{"formula": "rhombohedral YBiO3", "sg": "R3c, No. 161", "xc": "r2SCANh", "low-frequency dielectric constant": 18.4}